First-principles data

Task: estimate the r²SCANh+SOC result for NbAs2 (niobium diarsenide) (space group C2/m, No. 12) ((001) biaxial strain, ε = +1.5%).
Answer: energy relative to the unstrained cell 7.573 meV/atom and mean in-plane stress, positive in tension 4.580 GPa

Task: estimate the GFN1-xTB (tight binding) result for ordered InAs0.75Sb0.25 (space group R3m, No. 160) ((0001) biaxial strain, ε = -1%).
Answer: energy relative to the unstrained cell 1.340 meV/atom and mean in-plane stress, positive in tension -0.724 GPa

Q: What does PET-OMAD-S (machine-learned potential) give for 8H-silicon carbide ([1-100] axis strained uniaxially by +3%)?
A: The energy relative to the unstrained cell is 12.37 meV/atom and the uniaxial stress, positive in tension is 12.69 GPa.

Q: What does r²SCAN+D3(BJ)-ATM give for Br4K2NaRb (space group P2/m, No. 10) ((001)-plane biaxial strain: +3%, cell clamped out of plane)?
A: The energy relative to the unstrained cell is 6.850 meV/atom and the mean in-plane stress, positive in tension is 0.994 GPa.